crystal & space group & system & functional & remark & result & experiment \\
\hline
orthorhombic Ge₅SiC₄ & Imm2 & at 9 GPa & r²SCAN+rVV10 & - & density of states within about 0.2 eV of the Fermi energy 0.159 states/eV per atom & - \\
Cu2CdSnTe4 & I-42m & +2.4% biaxial strain in the (110) plane & BEEF-vdW & - & volume 33.0 Å3/atom & - \\
monoclinic SeO₂ & Cc & - & r²SCAN+D3(BJ) & - & calculated lowest direct band-gap energy E_dir 3.636 eV & - \\
Ag2AuGaF6 & C2/m & - & r2SCAN meta-GGA & - & B0 58 GPa & - \\
orthorhombic NaC₂N₃ & Pnma & - & PET-OMat-S (machine-learned potential) & - & ΔEf -0.14 eV per atom & - \\
monoclinic Cs₂Hg₂Te₃ & C2/m & +4.5% shear strain between [100] and [010] & rSCAN & - & calculated VBM–CBM gap 0.40 eV & - \\
tetragonal Y₂TaNbPb₂ & P4̄m2 & - & r2SCAN meta-GGA & - & ΔEf -0.31 eV per atom & - \\
monoclinic In₂F₃ & C2/m & - & HSE06 hybrid DFT & - & volume 18.7 Å3/atom & - \\
orthorhombic PbSiOSe₂ & P2₁2₁2₁ & - & r2SCAN meta-GGA & - & calculated lowest direct band-gap energy E_dir 2.104 eV & - \\
SrY2F8 & P4/mmm & - & HSE06 hybrid DFT & - & average electron effective mass 0.66 m₀ & - \\
tetragonal AuCu₂Li & I4̄m2 & - & HSE06 hybrid DFT & without LO-TO splitting & highest phonon wavenumber at q = 0 (without LO–TO splitting) 382 cm⁻¹ & - \\
tetragonal MnRh₂Cd₄ & P4/mmm & - & r²SCAN+SOC & - & magnetic moment 0.00 μB per atom & - \\
orthorhombic FePd & Pmma & - & DFT (PBEsol) & - & lowest zone-centre optic mode frequency (negative when imaginary) 94.51 cm⁻¹ & - \\
tetragonal Li₃PO₄ & I4̄2m & - & HSE06 hybrid DFT & doubtful & hole conductivity effective mass (directional harmonic mean) 6.706 m₀ & - \\
triclinic C₇H₇ClO₄ & P1̄ & +4.5% biaxial strain in the (010) plane & DFT-LDA & - & calculated VBM–CBM gap 2.79 eV & - \\
NaIn2Br3 & C2/c & C2 order with 56% unlike pairs & EV93 & - & calculated VBM–CBM gap 2.24 eV & - \\
ZrTaSnSe6 & Cm & on the lattice of ZrTaSnS6 & HSE06 hybrid DFT & - & density of states within about 0.2 eV of the Fermi energy 0.174 states/eV per atom & - \\
monoclinic Li₃SbO₄ & C2/m & - & optPBE-vdW & - & average electron effective mass 0.45 m₀ & - \\
monoclinic WNi₂ & C2/m & - & r²SCAN+rVV10 & - & density of states within about 0.2 eV of the Fermi energy 0.808 states/eV per atom & - \\
rhombohedral CuGaSi₂O₆ & R3 & at 5 GPa & HSE06 hybrid DFT & - & ΔV/V -2.150 % & - \\
monoclinic C₁₀H₆B₂F₄N₄ & C2/m & at 4 GPa & r²SCAN+D3(BJ) & - & maximum first-shell H–neighbour separation r_max 1.074 Å; ΔV/V -14.47 % & - \\
Y2Co5P2 & P4/mmm & - & r2SCAN meta-GGA & - & magnetic moment 0.14 μB per atom & - \\
hexagonal Kr & P6₃/mmc & - & G0W0+BSE & - & electron–hole binding energy of the lowest direct excitonic state 2.061 eV; excitation energy of the lowest-lying bright excitonic state 9.750 eV; absorption edge at α = 10 μm⁻¹ 9.508 eV; 589 nm reflectivity 2.398 %; 589 nm refractive index 1.367; 193 nm refractive index 1.461 & Kr (solid, Fm-3m): exciton binding energy = 1.53 eV (depends on the exciton model applied), refractive index = 1.367 (at 589 nm, 67 K) \\
rhombohedral SrGeF & R3̄m & +4.5% shear strain between [1-100] and [11-20] & DSH & - & calculated VBM–CBM gap 1.13 eV & - \\
monoclinic In₇GaAs₄P₄ & Pm & - & DFT (PBEsol) & - & ΔEf -0.20 eV per atom & - \\
trigonal HfMo₃Cr₂N₆ & P3m1 & - & r2SCAN meta-GGA & - & cell parameter a 2.851 Å; lattice parameter c 16.50 Å; mass density 9.359 g/cc; mean nearest-neighbour (NN) spacing 2.119 Å & - \\
SnSeO & P31 & +0.5% biaxial strain in the (0001) plane & DFT (PBEsol) & - & average electron effective mass 0.24 m₀ & - \\
rhombohedral CdAl₄P₄Te & R3m & on the lattice of CdAl4P4Se & HSE06 hybrid DFT & - & mean nearest-neighbour (NN) spacing 2.381 Å; mean bond length between the Te site and its 4 nearest neighbours 2.687 Å & - \\
trigonal CTe₂ & P3̄m1 & - & r²SCAN+rVV10 & - & density of states within about 0.2 eV of the Fermi energy 0.597 states/eV per atom; average Fermi velocity 7.059 10⁵ m/s; total energy with respect to the Pa3̄ structure 238.4 meV per atom & - \\
ScGeBiTe₄ & - & isolated sheet, +1.5% biaxial strain in its plane & HSE06 hybrid DFT & - & calculated lowest direct band-gap energy E_dir 1.214 eV; hole conductivity effective mass (directional harmonic mean) 0.505 m₀; strain-induced change in total energy 3.281 meV per atom; avg. in-plane σ2D (tension > 0) 1.591 N/m & - \\
tetragonal TeCl₄ & I4₁/amd & - & r²SCAN+D3(BJ) & doubtful & hole conductivity effective mass (directional harmonic mean) 2.305 m₀ & - \\
trigonal ScHf₃C₂S₂ & P3m1 & - & HSE06 hybrid DFT & - & density of states within about 0.2 eV of the Fermi energy 0.245 states/eV per atom & - \\